Compound; System; Functional; Remark; Share of the named motion in the band [%]
(101) surface of α-cristobalite SiO2 with 4.9 Q³ silanols/nm²; "band of the Hf-O stretch of OH bonded to Hf (mixed with the Ti-O stretch of O bonded to C, Hf and Ti; Hf-O stretch of O bonded to Hf and Ti; 2 modes per cell) at the reacting site after the step Hf-O-H* + Ti(OMe)4 → Hf-O-Ti(OMe)3* + MeOH (earlier: HfCl4 binds at O-H and loses Cl as HCl, then H2O replaces the grafted group's Cl with OH, releasing HCl (three times)), 1.6 nm² surface cell"; r2SCAN+rVV10; "the product may have lower forms; less sure, as it couples to atoms that were held"; 36
β-Si3N4(0001) with 6.0 NH2 and 6.0 NH per nm²; "band of the Si-I stretch of I bonded to Si (mixed with the skeletal bend at SiH2 bonded to I and N; one mode per cell) at the reacting site after the step N-H* + SiH2I2 → N-SiH2I* + HI, 1.5 nm² cell"; r2SCAN+rVV10; "the product may have lower forms; less sure, as it couples to atoms that were held"; 71
hydroxylated (-111) surface of monoclinic HfO2 with 2.3 terminal OH/nm² and 2.3 bridging OH/nm²; "band of the symmetric Hf-O stretch of O bonded to two Hf and Mo (mixed with the antisymmetric Mo-F stretch of F bonded to Hf and Mo; Hf-O stretch of OH bonded to two Hf; one mode per cell) at the reacting site before the step O-MoF5* + H2O → O-MoF4(OH)* + HF (earlier: MoF6 binds at O-H and loses F as HF), 1.3 nm² surface cell"; r2SCAN+rVV10; "other bonds also changed, which the equation doesn't show; less sure, as it couples to atoms that were held"; 37
hydroxylated monoclinic ZrO2(001) slab carrying 7.5 bridging OH groups per square nanometer; "band of the bend of OH bonded to Mo and two Zr (mixed with the bend of OH bonded to two Zr; the higher in wavenumber of 2 such; one mode per cell) at the reacting site after the step O-H* + MoO2Cl2 → O-MoO2Cl* + HCl, 1.1 nm² surface cell"; r2SCAN+rVV10; the product may have lower forms; 69
H–Si(100)(2×1) with one Si–H bond per dimer atom; "band of the bend of BH bonded to B and Si (mixed with the torsion of BH2 bonded to B; wag of BH2 bonded to B; the lower in wavenumber of 2 such; one mode per cell) at the reacting site after the step Si-H* + B2H6 → Si-B2H5* + H2, 1.2 nm² surface cell"; r2SCAN+rVV10; the product may have lower forms; 44
Ir(111), with a quarter layer of O in fcc hollows (2×2); "band of the skeletal bend at C bonded to three C and Ru (the 2nd highest in wavenumber of 4 such; one mode per cell) at the reacting site after the step Ru(EtCp)2 → C14H17Ru* + H* (Ru(EtCp)2 dissociates at a C-H bond of an ethyl's CH3), 1.0 nm² cell"; r2SCAN+rVV10; the product may have lower forms; 54